compound	symmetry	case	method	energy relative to the Fm$\bar{3}$m ordering [meV atom⁻¹]
Ba$_2$InBiO$_6$	P4/mmm	P4/mmm order with 33% unlike pairs	DFT (PBEsol)	25.24